Simulation summary

According to DFT (LDA), an anatase TiO2 supercell of 16 formula units with 1 Be and 1 W substituting for Ti (lowest-energy configuration found, zero stress) (remark: the same calculation in r2SCAN+rVV10 missed its lab check; the rutile cell is partly reconstructed; the rutile cell can't hold a distortion that may lower it; these methods wrongly put other TiO2 phases below rutile) has a relative energy (rutile = 0) of 6.0 meV per formula unit.
According to DFT (LDA), anatase TiO2 with 2 Sc for Ti and 1 O vacancy in 24 formula units (lowest arrangement found, stress-free) (remark: the same calculation in r2SCAN+rVV10 missed its lab check; these methods wrongly put other TiO2 phases below rutile) has a relative energy (rutile = 0) of -41.2 meV per formula unit.
At the DFT (LDA) level, α-PbO2-type TiO2 co-doped with 1 Y on Ti sites and 1 Cl on O sites in 16 formula units (lowest-energy configuration found, zero stress) (remark: the same calculation in r2SCAN+rVV10 missed its lab check; the rutile cell can't hold a distortion that may lower it; the α-PbO2-type cell is partly reconstructed; these methods wrongly put other TiO2 phases below rutile; the α-PbO2-type cell's phonons weren't tested) shows a relative energy (rutile = 0) of -30.7 meV per formula unit.
According to DFT-PBEsol, α-PbO2-type TiO2 with 1 Be and 2 Sb both substituting for Ti per 16 formula units (lowest-energy configuration found, zero stress) (remark: the same calculation in r2SCAN+rVV10 missed its lab check; the rutile cell is partly reconstructed; the rutile cell can't hold a distortion that may lower it; the α-PbO2-type cell is partly reconstructed; these methods wrongly put other TiO2 phases below rutile; the α-PbO2-type cell's phonons weren't tested) has a relative energy (rutile = 0) of 0.6 meV per formula unit.